| formula | space group | theory | real relative permittivity (n² − k²) at 633 nm | imaginary part of the dielectric function at 633 nm |
|---|---|---|---|---|
| Mg2Co12P7 | P-6, No. 174 | r2SCAN | 1.5 | 24 |
| HfTaMo | Imma, No. 74 | r2SCAN | 6.6 | 33 |
| chromium monosilicide | P4/nmm, No. 129 | r2SCAN | 1.8 | 17 |
| Sr2Pd4AuSn3 | P-4m2, No. 115 | r2SCAN | -8.3 | 8.6 |
| Sc6Se5 | C2/m, No. 12 | r2SCAN | -6.1 | 7.1 |
| Y2Ag15Zn2 | R-3m, No. 166 | r2SCAN | -15 | 7.9 |
| Sr3Rh | Cmcm, No. 63 | r2SCAN+rVV10 | -4.3 | 12 |
| MgInF6 | Fm-3m, No. 225 | r2SCAN | 1.0 | 0.02 |
| BaCaNi3 | P3m1, No. 156 | r2SCAN+rVV10 | -3.3 | 11 |
| Cu3SbSe4 | I-42m, No. 121 | r2SCAN | 7.2 | 7.3 |
| La4YS4 | I4/m, No. 87 | r2SCAN+rVV10 | -3.6 | 4.4 |
| Ba2Pd | I4_1/amd, No. 141 | r2SCAN | -3.1 | 7.7 |
| Ba4CaMg3 | Pmmm, No. 47 | r2SCAN | -3.7 | 7.7 |
| MgHfCoIr | F-43m | r2SCAN | 5.3 | 18 |
| Hf6NiIr5 | Immm, No. 71 | r2SCAN | -0.73 | 12 |
| SrRh2Sb | R-3m, No. 166 | r2SCAN | 1.2 | 12 |
| TiPd4 | I4/m, No. 87 | r2SCAN | 12 | 36 |
| CeCr2Al20 | Fd-3m, No. 227 | r2SCAN | -16 | 31 |
| Y3AgGa3 | C2/m, No. 12 | r2SCAN | -2.6 | 14 |
| CaPt3In2 | P6/mmm, No. 191 | r2SCAN | -8.0 | 14 |
| Sc4IrZn2Ga | R-3m, No. 166 | r2SCAN | 1.9 | 17 |
| Cu8Zn2Ga | Immm | r2SCAN | -15 | 5.2 |
| CaCuAg2Al2 | Cmmm, No. 65 | r2SCAN | -6.4 | 12 |
| Rb4Au3Cd | Pmm2, No. 25 | r2SCAN | 3.8 | 7.2 |